DFT results

crystal & symmetry & case & theory & remark & result & experimental value \\
\hline
Ti4N4Cl3Br & Fmm2 & sheet, 2 layers & r2SCAN+D3(BJ) & doubtful & valence band maximum below the vacuum level 6.79 eV & - \\
ordered CdSe0.5Te0.5 & P3m1 & (11-20) facet, 8.9 Å film & DFT (LDA) & - & electron affinity χ 4.35 eV & - \\
ordered HfSe1.5Te0.5 & P3m1 & antimony-for-selenium substitution (Sb_Se) (site 2 of 3), 1 in 12 & PBE+D3(BJ) & - & ΔE_sub 2.37 eV & - \\
C & - & nitrogen on a lattice site (N_C) in a sheet, 1 in 32 & PBE+D4 & - & work function 3.42 eV & - \\
Ca2NBr & R-3m & - & DFT-PBEsol & - & lattice parameter a 3.664 Å; c-axis length 20.43 Å; mass density 3.651 g/cm³; mean NN distance 2.590 Å; shortest interatomic distance 2.436 Å & a = 3.717, c = 21.558 Å \\
TaRu3 & Pm-3m & neutral tantalum-on-ruthenium antisite defect (Ta_Ru), 32-atom cell & DFT-PBE & - & average displacement of first-nearest-neighbor atoms away from the defect site 0.048 Å; maximum displacement of a host atom from its unrelaxed position 0.147 Å & - \\
wurtzite BN & - & - & DFT (LDA) & - & calculated electronic band gap 4.98 eV & BN (hexagonal, P63/mmc): band gap 5.95 eV (single crystal, direct) \\
Bi3SbSeTe5 & Cm & free-standing 2D crystal, 1 layer & r2SCAN+rVV10 & doubtful & harmonic mean of the directional hole effective masses 0.366 m_e & - \\